| compound | space group | case | method | remark | result |
|---|---|---|---|---|---|
| Hf2Ge | No. 140 | As-for-Ge substitution, 1 out of 8 | r²SCAN | - | a-axis lattice constant 6.585 Å; c 5.301 Å; average distance from the impurity site to the 10 nearest atoms 2.792 Å; volumetric strain based on volume per atom -0.195 % |
| Ag7Te3Se | No. 8 | neutral Te-on-Ag antisite defect (site 2 of 5), 33-site supercell, all Δμ = 0 relative to the elemental phases | HSE | doubtful: it includes the strain energy of another functional's geometry | formation energy E_f 1.55 eV |
| (110)-oriented Sr5Au4Ge surface | No. 123 | 10.6 Å thick | HSE | doubtful: it includes the strain energy of another functional's geometry | surface formation energy 0.51 J/m² |
| Ba2Cu2O3 | C2/m | (100) surface, 12.9 Å film | HSE | - | calculated Eg 3.19 eV |